First-principles data

MACE-MPA-0 (machine-learned potential) run on Ca2Ni [Pnma] finished: volume = 29.2 Å³ per atom
OFR2 run on Ba3SrTaNbO9 [P3m1] finished: volume = 15.5 Å³ per atom
r²SCAN run on tetragonal Rh₄Pt [I4/m] finished: volume = 14.0 Å³ per atom
rev-vdW-DF2 run on H2InCl5 [P1] finished: volume = 23.7 Å³ per atom
r²SCAN run on orthorhombic ZrNbFe₂P₂ [Pmn2₁] finished: volume = 13.2 Å³ per atom
MACE-MPA-0 (machine-learned potential) run on orthorhombic TiWCoNi [Pmmm] finished: volume = 13.2 Å³ per atom
GGA-PBEsol run on triclinic CaLa₂RhS₂O₄ [P1̄] finished: volume = 16.5 Å³ per atom
GGA-PBEsol run on triclinic Cu₂Mn₂Ga₂Se₅S [P1] (remark: not the ground state) finished: volume = 21.7 Å³ per atom
BEEF-vdW run on HfZrH4S4 [C2/m] finished: volume = 20.8 Å³ per atom
SevenNet-0+D3(BJ) (machine-learned potential) run on monoclinic K₂Cd₂F₂Br₃Cl [Pm] finished: volume = 27.9 Å³ per atom
PET-MAD-S 1.6 (machine-learned potential) run on orthorhombic ordered Mo₂.₅W₀.₅Al₄ [Amm2] finished: volume = 15.2 Å³ per atom
PET-OMAD-S (machine-learned potential) run on LiCaBi [Pnma] finished: volume = 25.2 Å³ per atom
MACE-MPA-0 (machine-learned potential) run on monoclinic Ba₂Ca₂Sn₂As₃P [Cm] finished: volume = 30.4 Å³ per atom
HSE12s run on monoclinic La₂GaAl₂Si₃ [Pm] finished: volume = 20.7 Å³ per atom
r²SCAN+rVV10 run on tetragonal CaZn₂AlSi [I4̄m2] finished: volume = 17.9 Å³ per atom
BLYP run on tetragonal Ti₂MoP₂ [P4/mbm] finished: volume = 15.0 Å³ per atom
GGA-PBEsol run on hexagonal NbMo₃Co₃ [P6̄m2] finished: volume = 13.2 Å³ per atom
r²SCAN run on monoclinic ordered HgS₀.₇₅Se₀.₂₅ [Pm] finished: volume = 26.9 Å³ per atom
PET-OMat-S (machine-learned potential) run on tetragonal Cs₂YbCl₄ [I4/mmm] finished: volume = 35.1 Å³ per atom
GGA-PBEsol run on tetragonal Sr₄Mg₃ [I4/mmm] finished: volume = 38.1 Å³ per atom
SevenNet-l3i5+D3(BJ) (machine-learned potential) run on triclinic ZnHgGe₂P₃As [P1] finished: volume = 21.8 Å³ per atom
r²SCAN run on hexagonal Co₅Al [P6̄2m] (remark: doubtful) finished: volume = 11.1 Å³ per atom
GGA-PBEsol run on BeCu2I4 [I-42m] finished: volume = 28.2 Å³ per atom
r²SCAN run on tetragonal CsCdAs [P4/nmm] finished: volume = 32.0 Å³ per atom